At the r2SCAN+rVV10 level, Ce$_{2}$ScI$_{6}$ [C2/m, no. 12] shows an electron band mass of 1.90 m_e.
At the r2SCAN+rVV10 level, Rb$_{3}$NbPoSe$_{3}$ [R3m, no. 160] shows an electron band mass of 1.40 m_e.
According to r2SCAN+rVV10, C12H11NO6 [P-1] has an electron band mass of 10.00 m_e.
According to r2SCAN+rVV10, CsNaTlAs [Imm2] has an electron band mass of 0.78 m_e.
At the r2SCAN+rVV10 level, C8H18BBr2NO2 [P-1] shows an electron band mass of 11.00 m_e.
At the r2SCAN+rVV10 level, ErSCl [Pmmn, no. 59] shows an electron band mass of 0.75 m_e.
At the r2SCAN+rVV10 level, Rb$_{4}$HoTm$_{3}$Se$_{8}$ [R$\bar{3}$m, no. 166] shows an electron band mass of 0.51 m_e.
At the r2SCAN+rVV10 level, SrCaHgP$_{2}$ [Cmc2$_{1}$, no. 36] shows an electron band mass of 0.22 m_e.
At the r²SCAN level, AlCm$_{3}$S$_{6}$ [Cmc2$_{1}$, no. 36] shows an electron band mass of 2.10 m_e.
At the r²SCAN level, LuInF6 [Fm-3m] shows an electron band mass of 0.61 m_e.
At the r²SCAN level, BeSeO$_{3}$·H$_{2}$O [P2$_{1}$2$_{1}$2$_{1}$, no. 19] shows an electron band mass of 2.50 m_e.
According to r²SCAN, Ba$_{2}$Ti$_{6}$O$_{11}$N$_{2}$ [Cm, no. 8] has an electron band mass of 5.30 m_e.
According to r2SCAN+rVV10, MgTe [R$\bar{3}$m, no. 166] has an electron band mass of 0.47 m_e.
According to r²SCAN, Sr2LaGa11O20 [Cm] has an electron band mass of 0.35 m_e.
According to r²SCAN, Li$_{4}$BiCuO$_{6}$ [C2, no. 5] has an electron band mass of 11.00 m_e.
According to r2SCAN+U, Zn$_{2}$V$_{3}$O$_{8}$ [P$\bar{1}$, no. 2] has an electron band mass of 5.00 m_e.